formula & space group & system & theory & result \\
\hline
orthorhombic YScN$_{2}$ & #59 & (001)-plane biaxial strain: +0.75% & r2SCAN & elastic strain energy 1.747 meV/atom; average in-plane stress (tensile positive) 3.106 GPa \\
trigonal Ga$_{4}$B$_{2}$As$_{3}$Sb$_{3}$ & #156 & +1.5% (0001) biaxial strain, out-of-plane dimension fixed & rSCAN & elastic strain energy 4.994 meV/atom; average in-plane stress (tensile positive) 2.252 GPa \\
trigonal Mg$_{2}$Zn$_{2}$SSe$_{3}$ & #156 & +2% axial strain along [11-20] at fixed cross-section & r2SCAN & elastic strain energy 2.544 meV/atom; stress along the uniaxial loading direction (positive for tension) 1.693 GPa \\
monoclinic AlGa$_{3}$P$_{2}$Sb$_{2}$ & #5 & -3% (100) biaxial strain, out-of-plane dimension fixed & PET-OMAD-S (machine-learned potential) & elastic strain energy 20.49 meV/atom; average in-plane stress (tensile positive) -4.878 GPa \\
orthorhombic MnNi$_{5}$ & #65 & +2.25% shear, axes [100] and [010] & MEAM (force field) & elastic strain energy 1.879 meV/atom; shear stress τ 2.398 GPa \\
zinc-blende cadmium telluride & - & uniaxial strain ∥ [110]: +4.5% & PBEsol+D3(BJ) & elastic strain energy 7.555 meV/atom; stress along the uniaxial loading direction (positive for tension) 1.637 GPa \\
fluorite-type cobalt disilicide & - & uniaxial strain ∥ [111]: -3% & GFN1-xTB (tight binding) & elastic strain energy 6.470 meV/atom; stress along the uniaxial loading direction (positive for tension) -5.158 GPa \\
Sb2Se2Te & R3m & -2% uniaxial strain along [0001] & rVV10 & elastic strain energy 1.358 meV/atom; stress along the uniaxial loading direction (positive for tension) -0.730 GPa \\
trigonal NbTi$_{5}$C$_{6}$ & #164 & uniaxial strain ∥ [0001]: +1.5% & GFN1-xTB (tight binding) & elastic strain energy 2.221 meV/atom; stress along the uniaxial loading direction (positive for tension) 5.081 GPa \\
tetragonal Cu$_{2}$InGaTe$_{4}$ & #121 & +1.5% (001) biaxial strain, out-of-plane dimension fixed & r²SCAN+D3(BJ)-ATM+SOC & elastic strain energy 4.535 meV/atom; average in-plane stress (tensile positive) 1.644 GPa \\
rhombohedral BaTa$_{2}$As$_{2}$O$_{11}$ & #166 & (11-20)-plane biaxial strain: -2.4% & PBEsol & elastic strain energy 8.355 meV/atom; average in-plane stress (tensile positive) -3.706 GPa \\
orthorhombic GaAlN$_{2}$ & #31 & (001)-plane biaxial strain: -4.5% & PET-OMat-S (machine-learned potential) & elastic strain energy 66.50 meV/atom; average in-plane stress (tensile positive) -22.69 GPa \\